Calculated properties

[DFT (PBEsol)] rhombohedral Ga3 In2 S2 [R3̄m, #166]: density of states N(E) averaged over approximately EF ± 0.2 eV = 0.319 states/eV per atom